First-principles data

When the reaction Te (adatom) + As (top layer) → Te (top layer) + As (adatom) (incorporation of an adatom) on GaAs(110) surface without adsorbates (1.35 nm² cell) is calculated with RPBE//r²SCAN+rVV10 (remark: not checked against measurements), the ΔE_inc (negative if favourable) is 0.08 eV.
When the reaction P (adatom) + Sb (top layer) → P (top layer) + Sb (adatom) (incorporation of an adatom) on clean GaSb(110) (1.58 nm² cell) is calculated with rev-vdW-DF2//r²SCAN+rVV10 (remark: not checked against measurements; includes a rearrangement of the surface), the ΔE_inc (negative if favourable) is -0.27 eV.